DFT results

HSE06 hybrid DFT run on interstitial H near the interface of HfO2 on GaAs(110), 0.0 Å into the GaAs from interface 2, the lower (110) face of GaAs against HfO2, bonded to 1 H at charge +1, bonded to 1 Hf at charge -1 (remark: one site in one model; the defect moves or rebonds away from this site) finished: net spin moment (charge state +1) = 0.00 μB, length of the H atom's shortest bond, to H (charge state +1) = 0.751 Å, intrinsic atomic orbital (IAO) charge of the H atom (charge state +1) = 0.05 e
HSE06 hybrid DFT run on Al vacancy near the interface of Al0.5Ga0.5N strained in-plane to the GaN(0001) lattice, d = 1.6 Å from interface 1 into Al0.5Ga0.5N, the Ga face (0001) of GaN against Al0.5Ga0.5N, 4-fold N coordination (remark: one site in one model; the defect moves or rebonds away from this site) finished: net spin moment (charge state +4) = 1 μB, shortest distance across the vacancy, N-N (charge state +4) = 1.26 Å, largest Hirshfeld spin of one atom, on N (charge state +4) = 0.75 μB
HSE06 hybrid DFT run on near-interfacial germanium vacancy in a SiO2/Si0.75Ge0.25 heterostructure ((110) orientation, Si0.75Ge0.25 strained to match Si), 8.7 Å from interface 1 on the Si0.75Ge0.25 side, at a site with 2 Ge and 2 Si nearest neighbours (remark: one site in one model) finished: net spin moment (charge state +1) = 1 μB, shortest distance across the vacancy, Ge-Ge (charge state +1) = 3.29 Å, largest Hirshfeld spin of one atom, on Si (charge state +1) = 0.45 μB
HSE06 hybrid DFT run on V_N–H pair near the Al2O3/GaN(0001) heterointerface, distance from interface 2 6.2 Å, within GaN, (000-1) N-face in contact with Al2O3 (remark: one site in one model) finished: net spin moment (charge state 0) = 0.00 μB, length of the H atom's shortest bond, to Ga (charge state 0) = 1.659 Å, intrinsic atomic orbital (IAO) charge of the H atom (charge state 0) = -0.18 e
HSE06 hybrid DFT run on interstitial Zn near the a-Al2O3/a-InGa3Zn2O8 interface, 5.8 Å into the amorphous InGa3Zn2O8 from interface 1, bonded to 3 O at charge +2 (remark: one site in one model) finished: net spin moment (charge state +2) = 0.00 μB, length of the Zn atom's shortest bond, to O (charge state +2) = 1.850 Å, intrinsic atomic orbital (IAO) charge of the Zn atom (charge state +2) = 1.49 e
HSE06 hybrid DFT run on interstitial H atom close to the interface between SiO2 and Si(001) (model no. 2), amorphous SiO2 layer, 3.9 Å away from interface 1, bonded to 1 hydrogen atom(s) when the charge is +1 and 1 when it is -1 (remark: one site in one model; its rebonding leaves an atom further out short of a bond; the defect moves or rebonds away from this site) finished: net spin moment (charge state 0) = 1 μB, length of the H atom's shortest bond, to H (charge state 0) = 0.745 Å, intrinsic atomic orbital (IAO) charge of the H atom (charge state 0) = 0.01 e, largest Hirshfeld spin of one atom, on Si (charge state 0) = 0.52 μB
HSE06 hybrid DFT run on N replacing O, with added H, close to the interface of the a-SiO2/a-InGaZnO4 heterostructure, model no. 2, in the amorphous InGaZnO4, 3.5 Å away from interface 2 (remark: one site in one model; the passivant doesn't stay bonded at the defect; its depth differs with its charge) finished: net spin moment (charge state +6) = 0.00 μB
HSE06 hybrid DFT run on Hf on N's site in free-standing monolayer h-BN (remark: the same atoms are lower as another defect; such sites, shapes and spins missed their lab check) finished: net spin moment (charge +2) = 1 μB, distance from the Hf atom to its nearest neighbour, B (charge +2) = 2.14 Å, Bader charge of the Hf atom (charge +2) = 1.52 e, net spin moment (charge +1) = 0.0 μB, distance from the Hf atom to its nearest neighbour, B (charge +1) = 2.16 Å, Bader charge of the Hf atom (charge +1) = 1.29 e
HSE06+D3(BJ) run on interstitial hydrogen close to the interface of a-Al2O3 on 1L MoS2, 0.4 Å deep in the amorphous Al2O3 measured from interface #1, number of bonds: 1 to O for charge +1 e, 1 to S for charge -1 e (remark: one site in one model) finished: net spin moment (charge state -1) = 0.00 μB, length of the H atom's shortest bond, to S (charge state -1) = 1.390 Å, intrinsic atomic orbital (IAO) charge of the H atom (charge state -1) = 0.03 e
HSE06 hybrid DFT run on an N vacancy with added H near the interface of SiO2 on the polar faces of GaN, 5.9 Å into the GaN from interface 2, the N face, (000-1), of GaN against SiO2 (remark: one site in one model) finished: net spin moment (charge state 0) = 0.00 μB, length of the H atom's shortest bond, to Ga (charge state 0) = 1.665 Å, intrinsic atomic orbital (IAO) charge of the H atom (charge state 0) = -0.18 e
HSE06 hybrid DFT run on O vacancy near the interface of SiO2 on Si3N4 (model 2), at a depth of 1.3 Å in amorphous SiO2 from interface 1, 2-fold coordinated by Si (remark: one site in one model) finished: net spin moment (charge state -2) = 0.00 μB, shortest distance across the vacancy, Si-Si (charge state -2) = 2.63 Å
HSE06 hybrid DFT run on C on Si's site with added H near the interface of SiO2 on the polar faces of 4H-SiC, 6.4 Å into the 4H-SiC from interface 2, the C face, (000-1), of 4H-SiC against SiO2 (remark: one site in one model; the passivant doesn't stay bonded at the defect) finished: net spin moment (charge state +1) = 0.00 μB
HSE06 hybrid DFT run on O vacancy with 2 added H atoms near the amorphous HfO2/amorphous SiO2 interface, in the amorphous SiO2, 5.5 Å away from interface 1 (remark: one site in one model) finished: net spin moment (charge state +1) = 1 μB, largest Hirshfeld spin of one atom, on Si (charge state +1) = 0.53 μB
HSE06 hybrid DFT run on interstitial O near the interface of amorphous Al2O3 on amorphous In3GaZn2O8, 5.0 Å into the amorphous Al2O3 from interface 2, bonded to 2 Al + 1 O at charge 0, bonded to 3 Al at charge -2 (remark: one site in one model; its depth differs with its charge) finished: net spin moment (charge state -2) = 0.00 μB, length of the O atom's shortest bond, to Al (charge state -2) = 1.795 Å, intrinsic atomic orbital (IAO) charge of the O atom (charge state -2) = -0.90 e
HSE06 hybrid DFT run on Al_Si defect near the interface of SiO2 with the polar faces of Al0.25Ga0.75N, 1.7 Å into amorphous SiO2 from interface 1 (metal-polar Al0.25Ga0.75N(0001)/SiO2), site bonded to 4 O (remark: one site in one model) finished: net spin moment (charge state +1) = 0.00 μB, length of the Al atom's shortest bond, to O (charge state +1) = 1.677 Å, intrinsic atomic orbital (IAO) charge of the Al atom (charge state +1) = 1.42 e
HSE06 hybrid DFT run on H interstitial adjacent to the In-terminated InP(001)/HfO2 interface, 0.5 Å into the amorphous HfO2 from interface 2, the lower cation-terminated (001) face of InP against HfO2, bonded to 1 H at charge +1, bonded to 1 Hf + 1 In at charge -1 (remark: one site in one model; the defect moves or rebonds away from this site) finished: net spin moment (charge state +1) = 0.00 μB, length of the H atom's shortest bond, to H (charge state +1) = 0.748 Å, intrinsic atomic orbital (IAO) charge of the H atom (charge state +1) = 0.00 e